[r2SCAN shifted to the HSE06 gap] Ba2YAg5S6 (space group C2/m, #12): refractive index n_b at 589 nm = 2.62, index of refraction at 589 nm along a principal axis tilted 30° from a = 2.69, n (λ = 589 nm, E at 35° to c) = 2.73